Simulation summary

## Ag3NpF8 in I4/mmm
r²SCAN+U results
calculated band gap: 0.00 eV

## Rb3AlF6 in C2/m, monoclinic
hybrid DFT (HSE06) results
calculated band gap: 8.52 eV